DFT results

We ran r2SCAN+rVV10 on the removal of one surface atom as Al(g) on initially unpassivated aluminum (110) surface with oxygen adsorbed to an areal density of 8.9 atoms/nm² (surface unit cell of 0.90 nm²) (remark: not checked against measurements; a rebuilt layer, which a real surface needn't reach; an upper bound) and found that its minimum removal energy over the sites sampled, any ligands coming from the surface is 3.89 eV.
When the reactant complex of the gas-phase oxidative addition Ir(C2H4)(acac) + NH3 → IrH(C2H4)(acac)(NH2) (singlet; acac: acetylacetonate) is calculated with PW6B95-D3(BJ)//ωB97X-D3(BJ) (remark: not checked against measurements), the enthalpy relative to the separated reactants at 298 K is -173.8 kJ/mol.
When the transition state in the aqueous cleavage of the Ge-H bond of GeH(GeH3)2-H (a cluster model of germanium) by water (2 further explicit waters, in pure water, direct path with no adduct; at this point: Ge-O forms, Ge-H breaks and H transfer) is calculated with B3LYP-D4/C-PCM, the Ge–H(leaving group) distance is 1.633 Å, the modulus of the imaginary frequency ω<sub>i</sub> is 91 1/cm, the length of the partially formed Ge-O bond is 2.493 Å and the bond angle between the attacking and departing groups is 176 deg.
We ran r2SCAN ΔSCF on r2SCAN+rVV10 geometries on a C atom (bonded to 3 H and C; one of 5 alike) of intact adsorbed Ta(OEt)5 on silanol-terminated SiO<sub>2</sub> (α-cristobalite, (101) face) with 4.9 single ≡Si–OH sites per nm² (surface coverage 0.61 nm⁻²) (remark: its lab check passed, but had no case like this) and found that its E<sub>B</sub>(C 1s) (adsorbate-free surface E<sub>vac</sub> = 0, calibrated to one experimental line) is 290.01 eV.
When gaseous ReO3Cl (name: chlorotrioxorhenium) is calculated with ωB97M-V without VV10//ωB97X-D3(BJ), the dipole moment is 1.71 D.
When Ni-doped Σ7 (321)[-111] symmetric tilt grain boundary in bcc W (one impurity atom per 0.94 nm²) is calculated with r²SCAN (remark: this method missed its lab check), the segregation energy at the preferred site with respect to the substitutional position in bulk W (negative = exothermic) is -1.43 eV.
We ran scalar-relativistic LDA on an isolated pair of neutral Tc and Te atoms (lowest electronic state found, classical scattering by the repulsive part of the potential, by centre-of-mass energy) (remark: not checked against measurements) and found that its transport cross section at 100 eV is 5.37 Å², its transport cross section at 300 eV is 3.46 Å², its transport cross section at 1000 eV is 1.91 Å² and its transport cross section at 3000 eV is 1.04 Å².
We ran HSE on Sn on In's site next to a vacancy of O in InGaZnO4 (P2/m) (with its cations ordered, on the In site with 6 O neighbours at a mean 2.19 Å and the O site with 3 In + 1 Zn neighbours at a mean 2.12 Å, net spin 1 μB at charge +2 and 0 μB at charge +1) (remark: one charge is never the lowest (negative U); the pair isn't bound at some charges; such values missed their lab check) and found that its emission FWHM at 0 K for hole capture in charge state +1 is 0.43 eV.